amorphous InGaZnO4 (cooled at 270 K/ps), In atom (bonded to 6 O; 2.86 Å from the defect) at interstitial H (charge -1; as a hydroxyl; nearest metals Zn at 2.5 Å, Ga at 2.6 Å, Zn at 2.6 Å, Ga at 2.8 Å and In at 2.8 Å); LAK on r²SCAN geometries (remark: such values missed their lab check, which had only other elements; a learned potential made the glass; it may ionize in a larger cell; metals trap two of the electrons, and in HSE06 such forms are almost never as stable as charge +1; the sign means little, as η is near 1); indium-115 quadrupolar coupling C_Q: -164 MHz